[ωB97M-V//ωB97X-D3(BJ)] gas-phase dissociative electron attachment e⁻ + SiH2(PMe3) → SiH(PMe3)⁻ + H (remark: not checked against measurements): thermodynamic threshold (T = 0 K) = 2.84 eV
[PBE0-D3(BJ)//ωB97X-D3(BJ)] gas-phase dissociative electron attachment e⁻ + YH(NHMe)2 → YH(NHMe) + NHMe⁻ (remark: not checked against measurements): thermodynamic threshold (T = 0 K) = 3.49 eV
[PBE0-D3(BJ) on r²SCAN+rVV10 geometries] a-HfO2, reaction Hf-O + H2 → Hf-H + H-O of one molecule with one Hf-O bond, reaction at the bond whose TS lies lowest of those examined (remark: barely checked against measurements; a learned potential made the glass; probably about 0.2 eV too low, to judge by coupled cluster on molecules; the search is unsure in glasses with a metal; the attacked bond doesn't fully break; a higher saddle may lie on the way): barrier height from the molecule's lowest-energy configuration adjacent to the bond = 0.64 eV
[r²SCAN+rVV10//rev-vdW-DF2] the reaction Ir(CH3NC(CH3)NCH2)(CO)2* → Ir(CO)2* + CH3NC(CH3)NCH2* on Al/Ir-terminated IrAl(110) (remark: this method puts whole depositions too far uphill): reaction energy with each species adsorbed separately = -0.68 eV
[RPBE on r²SCAN geometries] SiC in P6_3mc, silicon recoil atom, 4H polytype, PKA on one of the inequivalent sites with 4 C nearest neighbors, 192-atom supercell at 0 K, recoil along [0.83 -1 0.17 -0.06], 51° from the direction to a bonded neighbor, impact parameter 0.6 Å with the C atom 3.6 Å ahead, single trajectory at a PKA energy of 51.4 eV (remark: not checked against measurements): total formation energy of the relaxed residual defects = 9.87 eV
[RPBE + transition-state theory with r²SCAN vibrations] the Rh vacancy on Rh/Si-terminated MnP-type RhSi(010), ideal cut (remark: the same calculation in r2SCAN missed its lab check on pure metals' adatoms): log10 of the surface-defect hopping diffusivity in cm²/s at 300 °C, parallel to [100] = -8.2, lg(δD) for surface mass transport parallel to [100], δD in cm³/s, T = 100 °C, stoichiometric crystal = -29.1, lg(δD) for surface mass transport parallel to [100], δD in cm³/s, T = 300 °C, stoichiometric crystal = -21.6, lg(δD) for surface mass transport parallel to [100], δD in cm³/s, T = 400 °C, stoichiometric crystal = -19.6
[B3LYP-D4/C-PCM] second transition state in the aqueous cleavage of the Si-O bond of Si(OH)3-OSiH3 (a cluster model of SiO2) by acetic acid, 3 further explicit waters, etchant at 1 mol/L, associative path; at this point: Si-O breaks and H transfer: distance between the central Si and the leaving O = 2.290 Å, modulus of the imaginary frequency ω_i = 136 cm⁻¹
[r²SCAN-D4//ωB97X-D3(BJ)] gaseous Rh(dmae)2, name: bis(2-dimethylaminoethoxo)rhodium (remark: not checked against measurements): first vertical ionization energy = 6.23 eV, adiabatic ionization energy = 6.13 eV, adiabatic electron affinity (AEA) = 0.24 eV, vertical detachment energy of the anion = 0.49 eV
[HSE06 at r²SCAN's lattice] sinoite (Si2N2O), substitutional F on the O site neighboring substitutional F on the O site (FO–FO), charge 0, C1 symmetry, atom: the defect's F with the shorter distance to its nearest Si, with 1 Si as neighbours: highest local vibrational mode (LVM) frequency with only this atom allowed to move = 489 cm⁻¹
[RPBE//rev-vdW-DF2] the reaction CH2CHO* → CHCHO* + H* on Mo(321) (remark: not checked against measurements): reaction energy with each species adsorbed separately = -0.46 eV
[HSE06 on r²SCAN geometries] amorphous In-Ga oxide (In:Ga = 2:1), O atom (bonded to 3 In and 1 Ga; 3.92 Å from the defect) at interstitial H (charge -1; as a hydroxyl; nearest metals In at 2.4 Å, In at 2.6 Å, In at 2.7 Å, In at 2.8 Å and Ga at 3.1 Å) (remark: such values missed their lab check; a learned potential made the glass; metals trap two of the electrons, and in HSE06 such forms are almost never as stable as charge +1): oxygen-17 quadrupolar coupling C_Q = -2.21 MHz
[HSE06+rVV10 on r²SCAN+rVV10 geometries] Au adatom on a free-standing 1H-MoTe2 monolayer with a V_Te2 column vacancy (top and bottom Te of the same column missing) (remark: not checked against measurements; leaving the opening costs more): penetration barrier through the sheet from the landing site = 0.44 eV, penetration barrier through the sheet from the most stable site = 0.69 eV
[transition-state theory on rev-vdW-DF2//r²SCAN+rVV10] clean W(110) surface, reaction HfCp2Cl2 → Hf(C5H5)2Cl* + Cl* (HfCp2Cl2 = dichlorobis(cyclopentadienyl)hafnium) at a full inhibitor layer of acetic acid (bound by AcOH → C2H3O2* + ½ H2; 7.4 per nm²), less one molecule per cell,, surface cell area 1.48 nm², p = 10 Pa (remark: not checked against measurements; from a constrained structure, not a true saddle; its electronic state is in doubt; the inhibitors move aside, over an unknown barrier; with estimated vibrations): Arrhenius activation energy for reaction from the adsorbed state (250 °C) = 1.92 eV, log10(k/s⁻¹) from the adsorbed state at 250 °C = -6.5, log10 of the one-way (forward) rate per site in s⁻¹ at 250 °C, with no reverse reaction = -17.6
[HSE] Mg- and W-codoped o-ZrO2 (Pca2₁), Mg at 3.12% and W at 3.12% of the cation sublattice, 0 GPa, Zr30MgWO64 quasirandom supercell, single configuration (remark: not checked against measurements): mean optical dielectric constant = 4.69
[r²SCAN+rVV10] a rearranged form of hydroxylated hexagonal La2O3(0001), with OH, after adsorbing 3.3 HF per nm², 1.20 nm² cell (remark: a rebuilt layer, which a real surface needn't reach): mean QTAIM (Bader) atomic charge of added F bonded to 2 La = -0.83 e, d(F-La), mean for added F bonded to 2 La = 2.470 Å
[HSE06 on r²SCAN+rVV10 geometries] freestanding (010)-oriented Hf0.5Zr0.5O2 thin film 6 cation layers thick, cut from the ferroelectric orthorhombic Pca2_1 phase, 2 NH3 adsorbed for every 27 Å² of each face, alternately stacked Hf and Zr planes, polar direction parallel to c (remark: this method missed its lab check; sensitive to the arrangement of H; the k-mesh can miss a band edge): ionisation energy I from bulk E_v (mean of top and bottom faces) = 5.19 eV
[B3LYP-D4/C-PCM] Sn–O bond cleavage in Sn(OH)3-OSn(OH)3 (a cluster model of SnO2) by HF in aqueous solution, explicit solvation by 2 further H2O, 1 mol dm⁻³ etchant, mechanism in which the metal first coordinates the new ligand (remark: this method missed its lab check; the metal has fewer neighbors than in many solids, so may react far more easily than its film; the metal may hold too few waters; ωB97M-V's barriers on metals are below measured ones; forms with a further bridge, which can be much lower, were left out): increase in Gibbs energy at 25 °C across the pair of points setting the barrier in ωB97M-V = 43.3 kJ/mol
[r²SCAN+rVV10] hexafluorobutadiene adsorbed on β-Si3N4(0001) with 6.0 NH2 and 6.0 NH per nm², coverage 0.67 per nm², intact: sum of the net atomic Bader charges over the adsorbate = -0.04 e, adsorption-induced change in vacuum level, ΔE_vac = 0.08 eV
[ωB97M-V/SMD//B3LYP-D4] second transition state in the aqueous cleavage of the Ga-O bond of Ga(OH)2(H2O)-OZn(OH)(H2O)2 (a cluster model of an oxide of In, Ga, Zn or Sn, such as IGZO or ITO) by HCl, 3 further explicit waters, etchant at 1 mol/L, its parts already together, a path on which the metal first binds the new group; at this point: Ga-O breaks: bond order (Wiberg) of the Ga–O linkage to the departing fragment = 0.12, IAO net charge q(Ga) of the central atom = 1.17 e, IAO partial charge of the leaving oxygen atom = -1.02 e
[LAK + Boltzmann transport with a constant mean free path] La3Sn4 in Cmcm, r2SCAN structure, axes a < b < c (remark: not checked against measurements): three-axis average of the transverse orbital MR at a field-mean free path product of 100 T nm = 2.1 %, three-axis average of the transverse orbital MR at a field-mean free path product of 1000 T nm = 46 %, longitudinal orbital MR (three-axis average, field × mean free path = 100 T nm) = 0.78 %, longitudinal orbital MR (three-axis average, field × mean free path = 1000 T nm) = 9.1 %
[ωB97M-V//ωB97X-D3(BJ)] fragmentation of a free V(NH2) molecule into V⁺ + NH2⁻ by inelastic electron scattering (remark: not checked against measurements): thermodynamic threshold (T = 0 K) = 9.28 eV
[optB88-vdW//rev-vdW-DF2] the reaction Al(CH3CH(CH2)CH3)2(Me-amd)* → Al(CH3CH(CH2)CH3)(Me-amd)* + CH3CH(CH2)CH3* on Al/Co-terminated CoAl(110), Me-amd: N,N'-dimethylacetamidinate (remark: the same calculation in rev-vdW-DF2 missed its lab check; the saddle has no imaginary mode on a rigid slab): E_TS relative to the gas-phase reactant = -1.64 eV
[LAK + Landauer transport] symmetric [1-10] tilt grain boundary on the (112) plane of C11b MoSi2 containing Ni in place of Mo, 4.89 solutes per nm² of boundary (remark: the same calculation in r2SCAN missed its lab check on pure metals' clean boundaries; the solute changed the boundary's structure; may not be converged; sensitive to the cell, as the crystal has few channels): solute-induced increase in specific grain boundary resistance = 36.4 fΩ m², AR = 52.8 fΩ m², mean reflection coefficient for electrons = 86.0 %, ballistic Landauer conductance per unit area = 0.01629 ×10¹⁵ S/m²
[PBE0-D3(BJ)/SMD//B3LYP-D4] reaction H2O2 + Sn(OH)2(CH3)(OSn(OH)2(CH3)) → Sn(OH)3(CH3) + Sn(OH)2(CH3)(OOH) in aqueous solution, solutes in molecular (undissociated) form, 1 M in pure water, implicit solvation only (remark: checked against only a few measurements): G(products) − G(reactants) at 25 °C = 0.1 kJ/mol